Simulation summary

Calculations on AlO(OH) in Pmn21 with r²SCAN+D4, at 0 K, by one route yield a P_sp of 22.0 μC/cm2.